PtPd5 in C2/m, no. 12 by EAM (force field) → polycrystalline shear modulus in the Voigt-Reuss-Hill approximation 59.24 GPa, polycrystalline Young's modulus (Hill) 162.3 GPa, Poisson's ratio (Voigt–Reuss–Hill average) 0.370, longitudinal acoustic velocity (polycrystalline average) 4.562 km s⁻¹, shear sound speed (polycrystalline) 2.074 km s⁻¹, Debye temperature Θ_D from the average sound velocity 284.7 K
Co2NiMoO6 in R3 by SevenNet-0 (machine-learned potential) → polycrystalline shear modulus in the Voigt-Reuss-Hill approximation 43.39 GPa, polycrystalline Young's modulus (Hill) 117.9 GPa, C11 205.0 GPa, C12 118.0 GPa, C13 106.8 GPa, C33 185.2 GPa